Crystal, Space group, Functional, Result
tetragonal LaCoP2, "P4/nmm, No. 129", r²SCAN, log moment slope with log volume 4.99; hydrostatic bulk modulus 103 GPa
LiY3S4, Pm-3m, HSE, calculated band gap 0.00 eV
orthorhombic Cd2(SeO3)F2, "Pnma, No. 62", r²SCAN, formation energy -1.65 eV per atom
monoclinic RbLuMgTe3, "P21/m, No. 11", r²SCAN+rVV10, energy above hull 23 meV/atom; cohesive energy 3.82 eV/atom; density 5.16 g/cm³; formation energy with spin-orbit coupling -1.355 eV/atom